Calculated properties

compound  symmetry  system  theory  remark  Y 3d binding energy shift relative to defect-free bulk in the initial-state approximation (single atom 3.2 Å from the defect centre) [eV]  Y 3d binding energy shift relative to defect-free bulk in the initial-state approximation (single atom 3.4 Å from the defect centre) [eV]  Y 3d binding energy shift relative to defect-free bulk in the initial-state approximation (single atom 3.5 Å from the defect centre) [eV]  initial-state chemical shift of the Y 3d binding energy with respect to the defect-free host, averaged over 2 atoms located 3.6 Å from the center of the defect [eV]  Y 3d binding energy shift relative to defect-free bulk in the initial-state approximation (single atom 4.1 Å from the defect centre) [eV]
cubic yttrium oxide  No. 206  Ge–O defect pair (Ge_Y–O_i), net charge +1, at the Y lattice position having 6 O atoms 2.25 to 2.33 Å away  DFT-r2SCAN  such values missed their lab check, which had only other elements  0.28  0.20  0.30  0.49  0.59